First-principles data

RPA@PBEsol//r2SCAN+rVV10 predicts that InMe3 adsorbed on bare α-Al2O3(0001) (molecular adsorbate, areal density 0.73 nm⁻²) (remark: not checked against measurements; at best metastable, as a reacted form is lower in r2SCAN+rVV10) has an E$_{ads}$ (negative for stable adsorption) of -0.79 eV.
r2SCAN+rVV10 predicts that SiH$_{4}$ on the clean bixbyite Y$_{2}$O$_{3}$(111) surface (molecular adsorbate, areal density 0.52 nm⁻²) (remark: not checked against measurements) has an E$_{ads}$ (negative for stable adsorption) of -0.82 eV.